1. In2GaAlAs4 (Pmm2), -2.4% (100) biaxial strain: PBEsol (remark: doubtful: the gap is so narrow that the bands may be inverted) effective mass of electrons 0.03 m_0